First-principles data

Task: estimate the GGA-PBEsol result for NbNi2Cu [P4/mmm].
Answer: volume 12.5 Å3/atom

Q: What does GGA-PBEsol give for intermetallic CaPtAl [P4/nmm, No. 129]?
A: The enthalpy of formation is -0.93 eV per atom.

Q: What does DFT-LDA give for As3 In4 N1 [Amm2, No. 38] (in the unit cell of In4NP3)?
A: The computed electronic band gap is 0.00 eV.

Q: What does HSE give for Mg2 Se4 Te1 Zn3 [R3m, No. 160] (under uniaxial strain of -2.4% in the [1-100] direction)?
A: The volume is 25.4 Å3/atom.